Zr5Ru4Ag (P4/mmm) by r2SCAN => unscreened free-carrier plasma energy ħω_p 3.86 eV, smallest principal value of unscreened ħω_p 2.41 eV, lowest plasmon excitation energy 12.20 eV, percentage of solar radiation absorbed by an opaque slab 43 %, luminous transmittance of a 10 nm thick film 24 %, spectral width of the hyperbolic regime 0.00 eV
GeNb2O6 (R3) by r2SCAN => ΔE_f -2.48 eV atom⁻¹
Y3Ni2Si3 (Cmcm) by r2SCAN => per-atom electron population of the occupied Y(4d) states 2.2, centroid of the occupied Y 4d PDOS (E_F = 0) -2.56 eV, per-atom electron population of the occupied Ni(3d) states 8.9, centroid of the occupied Ni 3d PDOS (E_F = 0) -2.06 eV, per-atom electron population of the occupied Si(3p) states 3.1, centroid of the occupied Si 3p PDOS (E_F = 0) -2.79 eV
Ca3WN3 (Cmcm) by r2SCAN => mean Bader effective charge Q_B of Ca 1.41 e, mean Bader effective charge Q_B of W 1.02 e, mean Bader effective charge Q_B of N -1.75 e
TlGdSe4 (P4/nbm) by r2SCAN+rVV10 => energy separation to the next valence band of the same spin 0.00 eV
NiPdGa (P4/nmm) by r2SCAN => DOS at E_F 0.50 per eV per atom
VIr5Ga4 (P4/mmm), 193Ir Mössbauer parameters by r2SCAN => mean isomer shift δ with respect to metallic iridium -0.53 mm/s
CaAgSeF (P4/nmm) by r2SCAN => bulk-to-shear modulus ratio 2.14, longitudinal sound velocity 4.40 km s⁻¹, transverse speed of sound 2.36 km s⁻¹, mean sound velocity v_m 2.64 km s⁻¹, Debye temperature θ_D 298 K, amorphous limit of the lattice thermal conductivity 0.73 W/m·K